First-principles data

gaseous NbCl5(OMe2)⁺, doublet, cation of: pentachloro(dimethyl ether)niobium | ωB97X-D3(BJ) | highest Hirshfeld spin population among the chlorine atoms: 0.50 | Hirshfeld spin population on the dimethyl ether ligand: 0.00
gaseous ZrCl3(dmae)⁻, doublet, anion of: trichloro(2-dimethylaminoethoxo)zirconium | ωB97X-D3(BJ) | highest Hirshfeld spin population among the chlorine atoms: 0.06 | Hirshfeld spin population on the 2-dimethylaminoethoxo ligand: 0.07